r²SCAN run on tristrontium silicate (P63mc, No. 186) finished: shear modulus = 44 GPa, Young's modulus = 113 GPa
r²SCAN run on RhIr3Ge4 (Pm, No. 6) finished: shear modulus = 67 GPa, Young's modulus = 179 GPa
a learned potential, on slabs that it relaxed and DFT didn't run on Eu2B2O5 (P-1) finished: mean surface energy of the equilibrium shape, from slabs that a learned potential relaxed and DFT didn't = 0.68 J/m², share of the equilibrium shape on its main form of face, from slabs that a learned potential relaxed and DFT didn't = 37 %, flatness of the equilibrium shape, from slabs that a learned potential relaxed and DFT didn't = 1.45, elongation of the equilibrium shape, from slabs that a learned potential relaxed and DFT didn't = 1.13, sphericity of the equilibrium shape, from slabs that a learned potential relaxed and DFT didn't = 0.84
the study of doping limits (r2SCAN, against HSE06's band edges) run on KSmP2S6 (P21, No. 4) finished: n-type doping limit below the conduction-band bottom = 1.04 eV, p-type doping limit above the valence-band top = 0.54 eV
PBEsol run on Na2TiO3 (Cmc21, No. 36) finished: shear modulus = 19 GPa, Young's modulus = 49 GPa
HSE06 run on ZrIrAl (P-62m) finished: volume = 17.2 Å³/atom
PBEsol run on perovskite potassium zinc fluoride (Pm-3m, No. 221) finished: calculated band gap = 3.71 eV
r²SCAN run on Y7BeIr16O48 (P31m) finished: shear modulus = 54 GPa, Young's modulus = 144 GPa
r2SCAN+rVV10 run on Ba7Bi2Te4 (010) surface (P1, No. 1) finished: surface energy = 0.54 J/m2
r2SCAN+U run on La2AlVO6 (C2/m) finished: density = 6.50 g/cm³, energy above competing phases = 9 meV/atom
r2SCAN+rVV10 run on Ca3Pd3(BO3)4 (I-43d, No. 220) finished: formation energy = -2.22 eV/atom
r²SCAN run on Ti9C8 (R-3, No. 148) finished: volume = 10.8 Å³/atom
r²SCAN run on Zr2GeAs (Cmcm, No. 63) finished: magnetic moment = 0.00 μB/atom
HSE06 run on Si3O6S (P21) finished: calculated band gap = 3.38 eV
r2SCAN+U run on KFeSi3O8 (P3, No. 143) finished: density = 2.65 g/cm³, energy above competing phases = 41 meV/atom [experimental value: KFeSi3O8 (Fe-microcline, P-1): density = 2.727 g/cm³ (298 K, X-ray diffraction)]
r2SCAN+U run on Gd7Cu16TaO32 (C2, No. 5) finished: bulk modulus = 174 GPa
PBEsol run on rocksalt titanium nitride (Fm-3m, No. 225) finished: bulk modulus = 302 GPa [experimental value: bulk modulus = 318 GPa (rock-salt)]
HSE06 run on MgZnP2Se6 (P21, No. 4) finished: calculated band gap = 2.59 eV
r²SCAN run on ScTi2TaN4 (I4/mmm) finished: volume = 10.2 Å³/atom
r2SCAN+rVV10 run on TiSn2O4 (100) surface (P42/mbc, No. 135) finished: surface energy = 0.48 J/m2
r2SCAN+rVV10 run on Pb2Te3 (111) surface (C2/c, No. 15) finished: surface energy = 0.40 J/m2
r2SCAN+rVV10 run on yttrium(III) selenide (P-3m1, No. 164) finished: binding energy of a hydrogen-like donor = 77.5 meV, orbital radius of a hydrogen-like donor = 7.6 Å, static permittivity that screens a point charge = 12.1
r²SCAN run on CeTbSe3 (R3c, No. 161) finished: formation energy = -2.18 eV/atom
r2SCAN+rVV10 run on Lu2Y5Ni2 (C2/c, No. 15) finished: volume = 26.3 Å³/atom
r²SCAN run on YGa (Cmcm, No. 63) finished: bulk modulus = 72 GPa
r²SCAN run on Li2Sr3GeSe2 (P-3m1, No. 164) finished: formation energy = -1.40 eV/atom
PBEsol run on In27As26I (F-43m, No. 216) finished: calculated band gap = 0.00 eV
r2SCAN+rVV10 run on GaAl4N5 (P63mc) finished: shear modulus = 128 GPa, Young's modulus = 319 GPa
r²SCAN run on lanthanum dioxymonocyanamide (100) surface (Cmce, No. 64) finished: semilocal ionisation energy = 6.63 eV, semilocal electron affinity = 2.68 eV
HSE06 run on strontium zirconium selenide (Pnma, No. 62) finished: calculated least direct gap = 1.50 eV, calculated band gap with spin-orbit coupling = 1.34 eV
HSE06 run on Cs8Zr4Ti12O35Te (P1) finished: calculated band gap = 3.22 eV
DD-RSH-CAM with spin-orbit coupling run on MgCd3S4 (Pm-3m) finished: calculated band gap = 1.66 eV